initially bare ZrN(100), after replacing 4.8 N per nm² by 3 Cl each (0.84 nm² cell) was studied in r2SCAN+rVV10 (remark: a rebuilt layer, which a real surface needn't reach; from a provisional projection), where its mean ICOHP of the intact back bonds to N before the modification (surface Zr bonded to 1 Cl of the added atoms) equals -3.19 eV and its mean ICOHP of the intact back bonds to N after the modification (surface Zr bonded to 1 Cl of the added atoms) equals -3.47 eV.